Simulation summary

Q: What does r2SCAN ΔSCF give for an O atom (neighbours Zn at 1.90 Å (which has 4 O), Zn at 1.95 Å (4 O), In at 2.08 Å (5 O), Zn at 2.15 Å (3 O); 3.63 Å from the defect) at an O vacancy holding one H (charge +1; as H on metal; the missing O was bonded to 2 In and 1 Ga; nearest metals Ga at 1.9 Å, In at 2.4 Å, In at 2.9 Å, Zn at 3.3 Å and Zn at 4.0 Å) in amorphous InGaZnO4 of low density (4.75 g/cm³) (remark: not checked against measurements; a learned potential made the glass; without the cell's charged background, about 0.2 eV higher per unit of positive charge)?
A: The E_B(O 1s) − ⟨E_B(O 1s, defect-free film)⟩ is -0.20 eV.